DFT results

| formula | case | method | remark | ⁶⁷Zn NQCC (C_Q) [MHz] |
|---|---|---|---|---|
| glassy InGaZnO₄ | Zn atom (bonded to 4 O; 4.00 Å from the defect) at an O vacancy (charge +2; the missing O was bonded to 1 In, 1 Ga and 2 Zn; nearest metals Zn at 1.9 Å, Ga at 2.1 Å, Zn at 2.5 Å, In at 3.0 Å and Ga at 3.1 Å) | LAK on r2SCAN geometries | such values missed their lab check; a learned potential made the glass | 13.5 |